Computed values

Calculations on one adsorbed H atom on an Ru(0001) substrate with r2SCAN+rVV10 (remark: the program warned about an electronic state) yield a minimum adatom–Ru distance at the TS of the lowest-barrier hop of 1.80 Å, a height h at the TS of the most favorable hop, above the top atom of the clean surface of 1.21 Å, a Bader charge at the saddle point for the most favorable hop of -0.26 e and an absolute Hirshfeld spin moment of the adatom at the saddle point of the easiest hop of 0.00 μB.